Calculated properties

Within r2SCAN meta-GGA, LuFeSi (P4/nmm) is found to have an average DOS within approximately ±0.2 eV of the Fermi level of 0.675 states/eV per atom, a G_H of 71.84 GPa, a VRH-averaged elastic modulus E of 179.0 GPa, a C11 of 247.1 GPa, a C12 of 70.31 GPa and a C13 of 70.37 GPa.